DFT results

reactant-side complex (gas-phase protolysis, Al(CH$_3$O)$_2$F + CH$_3$OH → Al(CH$_3$O)$_3$ + HF), singlet
functional: ωB97X-D3(BJ)
r(Al–F) of the scissile bond: 1.68 Å
aluminum-fluorine bond order from Mayer analysis for the bond that the reaction breaks: 1.03
r(H–O) of the scissile bond: 0.97 Å
hydrogen-oxygen bond order from Mayer analysis for the bond that the reaction breaks: 0.92
r(Al–O) for the bond made in the reaction: 1.94 Å
Mayer bond order (MBO) of the Al–O bond created during the reaction: 0.54